LaCa2N2 (space group R-3m) by r2SCAN+rVV10 -> layer thickness between outermost nuclei 5.54 Å, layer strain when freed 0.0 %, layer spacing in the crystal 9.48 Å, shortest contact between layers 4.46 Å
Tl2Cd3Sb3(010) (space group C2/m), outermost layer Tl2Cd3Sb3, subsurface Tl2Cd3Sb3 by r2SCAN+rVV10 -> tensile surface stress averaged over directions 0.4 N/m
Pd2SrBaP2(10-12) (space group P-3m1), outermost layer P, subsurface Pd by r²SCAN -> work function 3.46 eV
α-Mo3Bi2O12, Bi_i defect by r2SCAN with HSE06 band edges (remark: further charges may be stable) -> unpaired electrons (charge +3) 0.00, unpaired electrons (charge +2) 1, unpaired electrons (charge +1) 0.00
AlZnAsSe (space group R3m), V_As defect, in the growth that favours it most by r2SCAN with HSE06 band edges (remark: further charges may be stable) -> formation energy with Fermi level in mid gap 3.29 eV
Rh0.25W0.75O2 (space group P42/mnm), disordered solid solution by r2SCAN+U -> volume 11.3 Å³/atom
CuBS2 (space group I-42d), F_S defect by r2SCAN with HSE06 band edges -> transition level above valence band (+1/0) 1.74 eV, transition level below conduction band (+1/0) 1.03 eV, transition level above valence band (0/-1) 2.18 eV, transition level below conduction band (0/-1) 0.59 eV
InPd6Ti(001) (space group P4/mmm), outermost layer 2 Pd, subsurface TiPd by r²SCAN -> work function 4.58 eV
Bi2CaBa3O9(0001) (space group P-3m1), outermost layer BaO3, subsurface Bi and, on the other side, outermost layer Bi, subsurface 3 O by r²SCAN -> mean surface energy 1.38 J/m², mean tensile surface stress averaged over directions 0.2 N/m
CuSmSrS3(100) (space group Pnma), outermost layer S, subsurface Sm and S, from the bulk band edges by r²SCAN (remark: 4f levels left out) -> electron affinity 3.82 eV
calcium ferrite-type In2SrO4(100), outermost layer Sr, subsurface O, from the bulk band edges by HSE06 -> electron affinity 1.84 eV
RhGeTe3 (space group R-3), Sb_Te defect, in the growth that favours it most by r2SCAN+rVV10 with HSE06 band edges -> formation energy with Fermi level at valence band top (charge 0) 1.22 eV, formation energy with Fermi level at valence band top (charge -1) 1.30 eV
CuGa3P2Se2 (space group P-4m2), (114) surface, ending in CuGa3P2Se2 over CuGa3P2Se2, from the bulk band edges by r²SCAN -> ionization potential 4.89 eV
TbCsS2(0001) (space group R-3m), outermost layer a half-occupied layer of Cs, subsurface S, from the bulk band edges by HSE06 (remark: 4f levels left out) -> ionization potential 2.29 eV
Bi3SbTe6 (space group P21/m), V_Te defect, site 2e at 0.75 0.25 0.22 by r2SCAN+rVV10 with HSE06 band edges (remark: further charges may be stable) -> emission width at 300 K (electron capture at charge +1) 0.28 eV
Ni4HfP2(110) (space group P42/mnm), outermost layer a half-occupied layer of Ni, subsurface 2 Ni and P and, on the other side, outermost layer a half-occupied layer of Ni, subsurface Hf2P2 by r²SCAN -> mean surface energy 2.10 J/m², mean tensile surface stress averaged over directions 2.6 N/m
PbSr(001) (space group Cmcm), outermost layer a half-occupied layer of PbSr, subsurface PbSr by r²SCAN -> work function 3.25 eV
NbLiCl6 (space group R-3), Nb_Li defect by r2SCAN+rVV10 with HSE06 band edges (remark: further charges may be stable; The perfect crystal gains by a distortion that a defect or a carrier set off in another calculation, so it is probably unstable at 0 K, and these numbers are for the undistorted form) -> emission width at 300 K (hole capture at charge +3) 0.55 eV
CaRu0.5Sn0.5O3 (space group Pnma), disordered solid solution by r²SCAN -> mixing energy 23.7 meV/atom, interaction parameter 0.473 eV per shared site, net spin moment 0.20 μB/atom, density 5.54 g/cm³, volume above Vegard's law 0.2 %
AlInP2 (space group I-42d), vanadium at the In position, in the growth that favours it most by r2SCAN with HSE06 band edges -> formation energy with Fermi level at valence band top (charge +2) 1.34 eV, formation energy with Fermi level at valence band top (charge +1) 1.20 eV, formation energy with Fermi level at valence band top (charge 0) 1.48 eV, formation energy with Fermi level at valence band top (charge -1) 3.38 eV, formation energy with Fermi level at valence band top (charge -2) 6.23 eV
bixbyite In2O3 (space group Ia-3), interstitial As by HSE06 -> transition level above valence band (+1/0) 2.57 eV, transition level below conduction band (+1/0) 0.03 eV
Cd0.378Ge0.622Te (space group R3m), disordered solid solution by r2SCAN+rVV10 -> mixing energy 4.6 meV/atom, interaction parameter 0.039 eV per shared site, density 6.56 g/cm³, volume above Vegard's law -0.3 %
Ge3Si13(1-23) (space group P1), outermost layer Ge2Si6, subsurface GeSi7 and, on the other side, outermost layer GeSi7, subsurface Ge2Si6 by r²SCAN -> mean surface energy 1.57 J/m², mean tensile surface stress averaged over directions 0.4 N/m
Be2SrN2 (space group I4/mcm), Be_i defect by r2SCAN with HSE06 band edges (remark: further charges may be stable) -> emission width at 300 K (hole capture at charge +1) 0.49 eV
chalcopyrite Ga2AsP (space group I-42d), Si on Ga's site, in the growth that favours it most by r2SCAN with HSE06 band edges (remark: further charges may be stable) -> formation energy with Fermi level at valence band top (charge +1) -0.56 eV, formation energy with Fermi level at valence band top (charge -1) 3.38 eV
Sn2RhLa (space group Cmcm), dilute Cu dopant by r²SCAN (remark: it replaces Rh) -> heat of solution at saturation -0.07 eV, change of volume -2.0 Å³ per solute atom
RuRb2O4(101) (space group Pnma), outermost layer a half-occupied layer of O, subsurface a half-occupied layer of O and RuO2, from the bulk band edges by r²SCAN -> electron affinity 3.43 eV
BaSnP2O8(100) (space group C2/m), outermost layer O, subsurface O by r²SCAN -> filled surface states above valence top 1.32 eV, empty surface states below conduction bottom 0.92 eV, tensile surface stress averaged over directions 0.8 N/m
Ruddlesden-Popper SnBa2O4, O_i defect, in the growth that favours it most by r2SCAN with HSE06 band edges (remark: further charges may be stable) -> formation energy with Fermi level at valence band top (charge +1) 1.03 eV, formation energy with Fermi level at valence band top (charge 0) 1.97 eV, formation energy with Fermi level at valence band top (charge -1) 4.79 eV, formation energy with Fermi level at valence band top (charge -2) 7.46 eV
magnetite (Fe3O4) (space group Fd-3m), (100) surface, ending in Fe over Fe2O4 and, on the other side, ending in Fe2O4 over Fe by r²SCAN -> mean surface energy 1.24 J/m², mean tensile surface stress averaged over directions -0.2 N/m
α-quartz SiO2 (space group P3221), As_Si-Hf_Si associate by HSE06 -> binding energy (positive if they attract) (Fermi level at the valence band's top) 0.21 eV, binding energy (positive if they attract) (Fermi level at mid-gap) 0.21 eV, binding energy (positive if they attract) (between neutral defects) 0.33 eV
spinel MgSc2Se4 (space group Fd-3m), Se vacancy by HSE06 (remark: further charges may be stable) -> transition level above valence band (+2/+1) 1.90 eV, transition level below conduction band (+2/+1) 0.13 eV, transition level above valence band (+1/0) 1.92 eV, transition level below conduction band (+1/0) 0.11 eV